When a Zn atom (neighbours O at 1.87, 1.94, 2.01 and 2.14 Å; nearest metal Ga at 2.90 Å) in a-InGaZnO4 at a low density of 5.53 g/cm³ (defect-free, melt-quenched sample 6) is calculated with LAK ΔSCF on r²SCAN geometries (remark: not checked against measurements; a learned potential made the glass), the Zn 2p core-level shift (CLS) from the mean Zn binding energy in the pristine film is 0.35 eV.